DFT results

Q: What does LAK give for Bi2GaZr2Hf4 (Amm2)?
A: The density of states within about 0.4 eV of the Fermi energy is 0.361 states/eV per atom.

Q: What does PBEsol give for substitutional Si (Si_Pt) in fcc Pt (sublattice concentration 1/27)?
A: The density of states within about 0.4 eV of the Fermi energy is 1.315 states/eV per atom.